{"compound": "rhombohedral Bi2Te3", "space_group": "R-3m", "system": "Co on Bi's site", "method": "r²SCAN+rVV10", "remark": "this charge state isn't settled", "cobalt Bader net charge at a total defect charge of 0 [e]": 0.37}
{"compound": "galena (lead monosulfide)", "system": "Co_{Pb} defect", "method": "r²SCAN+rVV10", "cobalt Bader net charge at a total defect charge of 0 [e]": 0.96, "cobalt Bader net charge at a total defect charge of -1 [e]": 0.62}
{"compound": "diarsenic triselenide", "space_group": "C2/m", "system": "Co_{i} defect", "method": "r²SCAN+rVV10", "cobalt Bader net charge at a total defect charge of +3 [e]": 0.56, "cobalt Bader net charge at a total defect charge of +1 [e]": 0.57, "cobalt Bader net charge at a total defect charge of 0 [e]": 0.37}
{"compound": "CoCl2(10-14)", "system": "top Co atom (originally bonded to 5 Cl) carrying 2 OH (the surface has 2 Cl fewer), 1.49 nm² cell", "method": "r²SCAN+rVV10", "remark": "a structure isn't fully relaxed", "atoms-in-molecules (AIM) Bader charge of Co [e]": 1.28, "overall QTAIM (Bader) charge of the ligands [e]": -1.30, "outward displacement Δz of the cobalt atom [Å]": -0.30, "bond length from the Co atom to its nearest bonded surface atom [Å]": 2.32, "no. of Co-surface bonds left": 3}